* ZrCu2Ga (space group Fm-3m), -1.5% uniaxial strain along [111]: GGA-PBEsol lowest zone-center optical phonon frequency (negative if imaginary) 139.1 cm-1
* LiVF₆ (space group Fm3̄m): GGA-PBEsol mean atomic volume 13.8 Å^3/atom
* BaMnSn (space group P4/nmm): rVV10 magnetic moment 0.00 μB per atom
* B₂Cl₃I₃ (space group P6̄): rVV10 bulk elastic modulus 8 GPa
* Cd₄AsPAt₂ (space group I4̄): r²SCAN mean atomic volume 34.2 Å^3/atom
* LiAl₃ (space group Cmmm): r²SCAN+SOC mean atomic volume 16.1 Å^3/atom
* Nb₃Al₅As (space group C2): HSE Debye temperature ΘD from the average sound velocity 500.9 K
* La6As3P (space group Cm), +1.5% uniaxial strain along [100], other dimensions held: r²SCAN (remark: without LO-TO splitting) top zone-centre optical mode 244 cm-1
* Li₂CdI₄ (space group Cmmm): OFR2 mean atomic volume 30.0 Å^3/atom
* Rb₂MoH₄Br₂ (space group I4/mmm): GGA-PBEsol theoretical band gap Eg 0.00 eV
* CuGeSiP₃ (space group Cm): PET-OMAD-S (machine-learned potential) (remark: without LO-TO splitting) top zone-centre optical mode 488 cm-1
* Mg₂YAg (space group F4̄3m): HSEsol theoretical band gap Eg 0.00 eV